Calculated properties

Q: What does RPBE give for a single Pt adatom at a densely packed step edge of V(110) (remark: the program warned about an electronic state)?
A: The energy at the lower step edge relative to the terrace is -0.361 eV.